Computed values

Compound  Space group  Method  ⟨ε_2^inter⟩ (λ = 800–2500 nm)  Average 700–1350 nm optical absorption per particle volume for a small spherical nanoparticle in water [μm² per μm³]  Average 400–700 nm optical absorption per particle volume for a small spherical nanoparticle in water [μm² per μm³]
CaTaB4  P6/mmm  r2SCAN  12.1  4.2  15.8
Cu5As2  #72  r2SCAN  20.8  7.6  11.6